DFT results

- Au₂BaSiTe₄ [I222, #23]: r²SCAN shifted to the HSE06 gap with spin–orbit coupling calculated onset above band gap 1.13 eV, onset of direct absorption at 10 per μm 2.24 eV, direct absorption at 589 nm 6.3 per μm, efficiency of an ideal solar cell 0.5 μm thick by direct absorption 7.5 %
- Na4Ca2TiP4 [Cc]: r²SCAN shifted to the HSE06 gap calculated onset above band gap 0.32 eV, onset of direct absorption at 10 per μm 2.53 eV, direct absorption at 589 nm 0.00 per μm, efficiency of an ideal solar cell 0.5 μm thick by direct absorption 13.1 %
- AgTlAt2 [I4/mcm]: r²SCAN shifted to the HSE06 gap with spin–orbit coupling calculated onset above band gap 0.12 eV, onset of direct absorption at 10 per μm 2.01 eV, direct absorption at 589 nm 11 per μm, efficiency of an ideal solar cell 0.5 μm thick by direct absorption 28.9 %
- Nb₂Fe₄O₉ [Cc, #9]: r²SCAN+U shifted to the HSE06 gap calculated onset above band gap 0.12 eV, onset of direct absorption at 10 per μm 3.00 eV, direct absorption at 589 nm 0.00 per μm, efficiency of an ideal solar cell 0.5 μm thick by direct absorption 10.8 %